Calculated properties

sphalerite ZnSe, interstitial Ni by DFT-HSE06 (remark: a lower state may be missing; less sure for a partly filled d or f shell; the host's gap may be too narrow; this method missed its lab check) => ε(+1/0) − E_v 1.88 eV, E_c − ε(+1/0) 0.54 eV
(2×1) reconstruction of clean Si(001), band of the bend of SiH bonded to three Si (2 modes per cell) at the reacting site after the step SiH3CH3(g) → SiH2CH3* + H* (at the two atoms of one dimer (bare Si and bare Si)), cell area 2.4 nm² by DFT-PBEsol (remark: not checked against measurements; the product may have lower forms) => IR band intensity per simulation cell (electric field along the surface normal) 0.1 km/mol
OH-terminated amorphous Al2O3 (7.2 OH nm⁻²), N atom (in NH2; bonded to 2 H, and to O of the surface; accepting an H bond from O) of reacted NH (turned into NH2 (with H from the slab, on O)), adsorbate coverage of 0.90 per nm² by r2SCAN+rVV10 (remark: one small patch, and a learned potential made the glass; the surface is metastable, as it has a lower form; other products may be lower) => interatomic distance between bonded N and H atoms 1.02 Å, N–O(surf) bond length 1.43 Å, H···acceptor distance of the hydrogen bond accepted from O 1.66 Å, height z (z = 0 at the top heavy atom of the adsorbate-free surface) 0.3 Å
bare Ru(0001), surface Ru atom (bonded to 9 Ru, and to C of the adsorbate; level with the adsorbate-free surface's top heavy atom) beside intact adsorbed 3-hexyne, coverage 0.99 per nm² by PBEsol ΔSCF on r2SCAN+rVV10 geometries (remark: its lab check passed, but had no case like this) => Ru 3d5/2 core-level binding energy (CLBE, Fermi-level reference, aligned to one measured peak) 279.78 eV, E_B(Ru 3d5/2) − E_B(substrate Ru 3d5/2) -0.21 eV
MoOCl4* → MoOCl3* + Cl* on Mo(110) already carrying 5.3 × 10¹⁴ O adatoms/cm², surface cell area 1.12 nm² by optB88-vdW//rev-vdW-DF2 (remark: this method puts whole depositions too far uphill; the layer rearranges into a higher form than its reference, and a lower one may exist; an adsorbed state may be short-lived; it may split as it lands) => reaction energy with each species adsorbed separately -0.88 eV
α-cristobalite SiO2(101) slab with single (Q3) silanols at a coverage of 4.9 nm⁻², Al atom (in AlClHO; bonded to O and Cl, and to 2 O of the surface) of the adsorbed product of the step O-AlCl2* + H2O → O-AlCl(OH)* + HCl (earlier: AlCl3 monomer binds at O-H and loses Cl as HCl), adsorbate coverage of 0.61 per nm² by r2SCAN+rVV10 (remark: the product may have lower forms) => interatomic distance between bonded Al and O atoms 1.72 Å, interatomic distance between bonded Al and Cl atoms 2.12 Å, minimum Al–O bond distance to the substrate 1.71 Å, d_max(Al–O_surf) 1.92 Å, height z (z = 0 at the top heavy atom of the adsorbate-free surface) 0.8 Å
amorphous phase of In-Ga-Zn-O with 1:3:2 cation stoichiometry, O atom (bonded to 2 Ga and 1 Zn; 2.83 Å from the defect) at interstitial H (charge -1; as H on metal; nearest metals In at 1.8 Å, Zn at 2.2 Å, Zn at 2.9 Å, Zn at 2.9 Å and Ga at 3.1 Å) by DFT-r2SCAN (remark: such values missed their lab check; a learned potential made the glass; usually not the lowest form at this charge; includes a lasting rearrangement of the glass) => ¹⁷O quadrupole coupling constant (C_Q) 5.40 MHz, η (EFG) 0.34
the aqueous cleavage of the Si-Si bond of SiF2-Si on an edge of a ten-atom cage cut from silicon and capped with H, as on a (100) face (a cluster model of silicon) by HF, 3 further explicit waters, etchant at 1 mol/L, associative path by ωB97M-V/SMD//B3LYP-D4 (remark: this method missed its lab check; B3LYP-D4 and ωB97M-V disagree, so the saddle may be misplaced) => Δ‡G at 25 °C (greatest increase from the reactants or any preceding local minimum) 58.2 kJ/mol, log10(k_Eyring/s⁻¹) per bond at 25 °C with 1 mol/L etchant 2.6, Eyring log(k_2/M⁻¹ s⁻¹) per bond at 25 °C and infinite dilution 2.6
Si3N4 (P6_3/m), β-Si3N4-type lattice, compressed along [2-1-10], other strains unconstrained by DFT-r2SCAN (remark: the structure may change to another form before the highest stress) => lateral strain ε_lat normal to the plane containing the load axis and [0001] at 18.5% longitudinal compressive strain 6.8 %, lateral strain ε_lat normal to the plane containing the load axis and [0001] at 19% longitudinal compressive strain 6.8 %, lateral strain ε_lat normal to the plane containing the load axis and [0001] at 20% longitudinal compressive strain 6.7 %, lateral strain ε_lat normal to the plane containing the load axis and [0001] at 22% longitudinal compressive strain 6.7 %, lateral strain ε_lat normal to the plane containing the load axis and [0001] at 24% longitudinal compressive strain 6.6 %, lateral strain ε_lat normal to the plane containing the load axis and [0001] at 25% longitudinal compressive strain 6.5 %
aqueous [Zr(C3H4O3)(OH)2(H2O)3], pentagonal bipyramidal, singlet, ligand bound by 1 alcohol O and 1 carboxyl O; ligand, in any protonation state: L-lactate by ωB97M-V/SMD//B3LYP-D4 with 12 explicit outer waters => total IAO charge on the outer water molecules -0.05 e
(In, Nb):HfO2, antipolar orthorhombic Pbca, In/(all cations) = 3.12%, Nb/(all cations) = 3.12%, stress-free, Hf30InNbO64 SQS supercell, one configuration by DFT (LDA) (remark: not checked against measurements) => total energy relative to the ferroelectric orthorhombic phase (Pca21) -18.8 meV per formula unit
the reaction SiBr2CH3* → SiBrCH3* + Br* on Si-terminated Mo3Si(110) by rev-vdW-DF2 => Si-Br bond length in the transition state (breaking bond) 3.23 Å, transition-state imaginary-mode wavenumber with immobile slab atoms, sign dropped 82 cm⁻¹, net charge on the adsorbate at the saddle point (Bader partitioning) -0.49 e, zero-point energy contribution to the forward activation barrier -0.02 eV